DFT results

- an O vacancy near the interface of amorphous La2O3 on amorphous SiO2, 2.9 Å into the amorphous La2O3 from interface 2, at a site bonded to 4 La, Fermi level at the VBM of amorphous La2O3, against O2 molecules: DFT-HSE06 (remark: one site in one model; includes a wider rearrangement of the stack; not converged with the cell's size; a lower structure may be missing; not checked against measurements) formation energy for a defect charge of +2 -1.97 eV
- F-doped amorphous Ga-Zn-O (one F_O, Ga:Zn = 1:2), n-type limit (EF at the CBM), chemical potentials set by ½F2 and ½O2, original first shell of the O site: Ga at 1.77 Å, Zn at 1.90 and 1.96 Å: DD-PBE0 (remark: a learned potential made the glass; not checked against measurements; one site in one model) energy of formation for charge state +1 -0.01 eV
- oxygen vacancy (V_O) close to the interface of SnO(001) with amorphous Al2O3, site with bonds to 3 Al in the amorphous Al2O3 layer, 6.1 Å from interface 2, EF at the top of the SnO valence band, with respect to O2 molecules: HISS (remark: one site in one model; not checked against measurements) formation energy for a defect charge of +1 6.07 eV
- F-doped amorphous In-Zn-O (one F_O, In:Zn = 1:5), fourfold oxygen site, Zn–O bonds of 1.93, 1.99, 2.04 and 2.07 Å before substitution, εF at the CBM, ½F2 and ½O2 as references: DFT-HSE06 (remark: a learned potential made the glass; not checked against measurements; one site in one model) energy of formation for charge state +1 -1.93 eV
- interstitial fluorine near the Si(001)/SiO2 interface (model 2), 1.3 Å within the Si at interface 1, 2 Si bonding partners in the +1 state and 1 Si in the -1 state, EF = VBM(Si), F2 molecule as reference: DFT-r2SCAN (remark: one site in one model; not checked against measurements) formation energy for a defect charge of +1 -3.79 eV
- Zr(C2H5)CpCl2 adsorbed on Al-terminated D023-ZrAl3(110): optB88-vdW//rev-vdW-DF2 (remark: the same calculation in rev-vdW-DF2 missed its lab check; a bond is so stretched that an adsorbate may be little more than its pieces) formation energy referenced to solid Zr and gas-phase CH4, HCl and H2 1.31 eV
- TaI2 adsorbed on the Al-terminated Al3Ta(110) surface pre-covered by 9.3 C nm⁻², cell cross-section 1.4 nm^2: rev-vdW-DF2 (remark: this method missed its lab check on clean surfaces; the surface itself rearranges; the layer rearranges into a lower form than its reference; a pose with a barely broken bond is lower; an adsorbed state may be short-lived; the layer has a lower arrangement that the search missed; the search may have missed a lower arrangement of the layer; may include a further rebuilding of the surface) energy of formation from Ta(s), HI(g) and H2(g) -4.37 eV
- atomic H adsorbed on Ni/Si-terminated NiSi(111) precovered with 1.9 dmap per nm², 1.54 nm² cell, dmap: 1-dimethylamino-2-propoxide: r2SCAN+rVV10//rev-vdW-DF2 (remark: the same calculation in rev-vdW-DF2 missed its lab check on clean surfaces; the layer rearranges into a lower form than its reference) H2(g)-referenced formation energy -0.76 eV
- interstitial H in the near-interface region of the Al2O3/In-terminated InP(001) system, 1.7 Å into the InP from interface 2, the lower cation-terminated (001) face of InP against Al2O3, bonded to 1 P at charge +1, bonded to 1 P at charge -1, Fermi level at the VBM of InP, against H2 molecules: HISS (remark: one site in one model; not checked against measurements) formation energy for a defect charge of +1 -0.92 eV, formation energy for a defect charge of 0 0.90 eV
- O_S near the amorphous HfO2/MoS2 monolayer heterointerface, 2.1 Å into the monolayer MoS2 from interface 1, at a site bonded to 3 Mo, Fermi level at the VBM of monolayer MoS2, against O2 molecules and orthorhombic S8: r2SCAN+rVV10 (remark: one site in one model; not checked against measurements) formation energy for a defect charge of 0 -1.20 eV
- tungsten vacancy near the interface of amorphous HfO2 on monolayer WS2, 3.1 Å into the monolayer WS2 from interface 2, at a site bonded to 6 S, Fermi level at the VBM of monolayer WS2, against bcc W: HSE06+D3(BJ) (remark: one site in one model; includes a wider rearrangement of the stack; not converged with the cell's size; a hybrid's energy for a metal is a doubtful reference; not checked against measurements) formation energy for a defect charge of +3 5.95 eV
- O vacancy near the interface of HfO2/SiO2 on Si(001), 2.8 Å into the amorphous HfO2 from interface 3, the second interface of SiO2 with HfO2, at a site bonded to 4 Hf, Fermi level at the VBM of Si, against O2 molecules: HISS (remark: one site in one model; the defect moves or rebonds away from this site; a lower structure may be missing; not checked against measurements) formation energy for a defect charge of +2 4.83 eV
- O interstitial in amorphous In-Ga-O (In:Ga = 1:5), at a site where it rests at charge 0 as a peroxide ion, with O bonded to Ga at 1.87 Å, Ga at 2.12 Å, and O bonded to Ga at 1.89 Å, Fermi level at the conduction band minimum, against ½O2: DFT-HSE06 (remark: a learned potential made the glass; not checked against measurements, and a related check on crystals missed; one site in one model) energy of formation for charge state 0 1.24 eV
- Al(iPr-amd)Cl adsorbed on Al/Cu-terminated θ-CuAl2(101), iPr-amd: N,N'-diisopropylacetamidinate: optB88-vdW//rev-vdW-DF2 (remark: the same calculation in rev-vdW-DF2 missed its lab check) ΔEf (vs. Al(s), CH4(g), NH3(g), HCl(g), H2(g)) 2.78 eV
- COOH–TiSi2(131) adsorption system (Strukturbericht C54 substrate, Si/Ti termination, Miller indices in the a < b < c setting): optB88-vdW//rev-vdW-DF2 (remark: the same calculation in rev-vdW-DF2 missed its lab check) energy of formation from H2O(g), CH4(g) and H2(g) 0.54 eV
- CHCHC adsorbed on O-precovered Ir(211) with 5.5 O atoms per nm², cell cross-section 1.09 nm^2: RPBE//rev-vdW-DF2 (remark: the same calculation in rev-vdW-DF2 missed its lab check on clean surfaces) formation energy ΔEf with respect to gaseous CH4 and H2 3.87 eV, change in adsorption energy relative to the clean surface (positive = weaker binding) 0.66 eV
- O interstitial near the interface of SiO2 and Si0.5Ge0.5(001) strained to Si, 0.9 Å into the Si0.5Ge0.5 from interface 2, bonded to 2 Si at charge 0, bonded to 2 Si at charge -2, Fermi level at the VBM of Si0.5Ge0.5, against O2 molecules: DFT-r2SCAN (remark: one site in one model; the defect moves or rebonds away from this site; not checked against measurements) formation energy for a defect charge of 0 -3.88 eV
- Al vacancy near the heterointerface of Al0.25Ga0.75N grown pseudomorphically on GaN(0001), 6.1 Å into the Al0.25Ga0.75N from interface 2, the N face, (000-1), of GaN against Al0.25Ga0.75N, at a site bonded to 4 N, Fermi level at the VBM of GaN, against fcc Al: HISS (remark: one site in one model; the defect moves or rebonds away from this site; a hybrid's energy for a metal is a doubtful reference; not checked against measurements) formation energy for a defect charge of +4 6.48 eV, formation energy for a defect charge of +3 6.87 eV, formation energy for a defect charge of +2 8.36 eV
- atomic H adsorbed on Al/Ni-terminated NiAl(110) precovered with 2.4 acac per nm², 1.64 nm² cell, acac: acetylacetonate: optB88-vdW//rev-vdW-DF2 (remark: the same calculation in rev-vdW-DF2 missed its lab check on clean surfaces; the layer rearranges into a lower form than its reference) H2(g)-referenced formation energy -0.35 eV
- COOH on Rh(211) at an initial Cp coverage of 1.7 nm⁻², cell cross-section 1.78 nm^2: rev-vdW-DF2 (remark: this method missed its lab check on clean surfaces; the search may have missed a lower arrangement of the layer) energy of formation from H2O(g), CH4(g) and H2(g) 0.87 eV
- fluorine substituting for oxygen in amorphous indium gallium zinc oxide (In:Ga:Zn = 5:1:3), original O coordination: 2 Zn at 1.99 and 2.12 Å, 2 In at 2.08 and 2.19 Å, electron chemical potential at the CBM, referred to half a molecule each of F2 and O2: HSE06 (relaxed in HSE06) (remark: a learned potential made the glass; not checked against measurements; one site in one model; may include the glass's own relaxation) energy of formation for charge state +1 -1.17 eV
- interstitial F in amorphous In2O3, at a site where it rests at charge -1 as a fluoride ion, with F bonded to In at 2.20 Å, In at 2.27 Å, In at 2.45 Å, In at 2.48 Å, Fermi level at the conduction band minimum, against ½F2: HSE06 (relaxed in HSE06) (remark: a learned potential made the glass; not checked against measurements; one site in one model) energy of formation for charge state -1 -2.41 eV
- SiHCl2 on the Si-terminated CoSi2(111) surface bearing 0.7 1,4-diisopropyl-1,4-diazabutadiene ligands per nm², 1.49 nm² cell, iPr-dad: 1,4-diisopropyl-1,4-diazabutadiene: rev-vdW-DF2 (remark: this method missed its lab check on clean surfaces) energy of formation from HCl(g), SiH4(g) and H2(g) -2.87 eV
- Hf replacing Si near the interface of (100)-oriented orthorhombic Hf0.5Zr0.5O2 on amorphous SiO2, 2.1 Å into the amorphous SiO2 from interface 2, at a site bonded to 4 O, Fermi level at the VBM of orthorhombic Hf0.5Zr0.5O2, against hcp Hf and Si: DFT-r2SCAN (remark: one site in one model; includes a wider rearrangement of the stack; not converged with the cell's size; not checked against measurements) formation energy for a defect charge of +1 -1.92 eV, formation energy for a defect charge of 0 -0.97 eV
- Co(CH3CH(CH2)NC(CH3)NCH(CH3)CH3) adsorbed on Co/Si-terminated CoSi(100) precovered with 15.4 Si per nm², cell cross-section 1.56 nm^2: r2SCAN+rVV10//rev-vdW-DF2 (remark: the same calculation in rev-vdW-DF2 missed its lab check on clean surfaces; the surface itself rearranges; the layer rearranges into a higher form than its reference, and a lower one may exist; the layer is metastable; the slab's lower magnetic state isn't used) formation energy referenced to solid Co and gas-phase CH4, NH3 and H2 5.72 eV
- V_O filled by one H in amorphous In-La-O, In:La = 5:1, mean over sites, Fermi level at the conduction band minimum, against ½O2 and ½H2: HSE06 (relaxed in HSE06) (remark: a learned potential made the glass; not checked against measurements; some of its traps are shallow in r2SCAN, and may ionise in a larger cell) energy of formation for charge state -1 4.49 eV
- interstitial H near the interface of Al2O3 on cation-terminated In0.5Ga0.5As(001), 4.4 Å into the amorphous Al2O3 from interface 1, the upper cation-terminated (001) face of In0.5Ga0.5As against Al2O3, bonded to 1 O at charge +1, bonded to 1 Al at charge -1, Fermi level at the VBM of In0.5Ga0.5As, against H2 molecules: DFT-r2SCAN (remark: one site in one model; not converged with the cell's size; its depth differs with its charge; not checked against measurements) formation energy for a defect charge of +1 -1.12 eV
- near-interface O interstitial at Al2O3 on Al0.25Ga0.75N(0001), 0.9 Å into the amorphous Al2O3 from interface 1, the Ga face, (0001), of Al0.25Ga0.75N against Al2O3, bonded to 3 Al at charge +1, bonded to 3 Al at charge -2, Fermi level at the VBM of Al0.25Ga0.75N, against O2 molecules: DFT-r2SCAN (remark: one site in one model; the defect moves or rebonds away from this site; its depth differs with its charge; not checked against measurements) formation energy for a defect charge of +1 0.45 eV
- CHCHCHC(ads) on Ni2Al3(10-11) with Al termination: optB88-vdW//rev-vdW-DF2 (remark: the same calculation in rev-vdW-DF2 missed its lab check) formation energy ΔEf with respect to gaseous CH4 and H2 3.64 eV
- V_O filled by one H in amorphous In-Si-O, In:Si = 14:1, mean over sites, Fermi level at the conduction band minimum, against ½O2 and ½H2: DD-PBE0 (remark: a learned potential made the glass; not checked against measurements) energy of formation for charge state +1 2.93 eV
- HCOO adsorbed on Ru(10-15) with a precoverage of 8.9 CO nm⁻², cell cross-section 1.35 nm^2: rev-vdW-DF2 (remark: this method missed its lab check on clean surfaces; the search may have missed a lower arrangement of the layer) energy of formation from H2O(g), CH4(g) and H2(g) 0.95 eV, change in adsorption energy relative to the clean surface (positive = weaker binding) 0.90 eV
- F interstitial in 4:1:1 (In:Ga:Zn) amorphous In-Ga-Zn oxide, site where it relaxes to a fluoride ion in the -1 charge state, d(F–In) = 2.08, 2.16, 2.27 Å, EF = EC, μ_F = ½E(F2): DD-PBE0 (remark: a learned potential made the glass; not checked against measurements; one site in one model) energy of formation for charge state -1 -3.21 eV